HSE06 predicts that interstitial oxygen in amorphous InGaZnO4 (at a site where it rests at charge 0 as a peroxide ion, with O bonded to Ga at 1.95 Å, In at 2.29 Å, and O bonded to Ga at 1.90 Å, Zn at 1.97 Å) (remark: a learned potential made the glass; not checked against measurements, and a related check on crystals missed; a single hole may be bound too weakly; one site in one model) has a transition level below conduction band (0/-1) of 0.21 eV, a transition level below conduction band (-1/-2) of 1.46 eV, a transition level above valence band (0/-1) of 2.27 eV and a transition level above valence band (-1/-2) of 1.02 eV.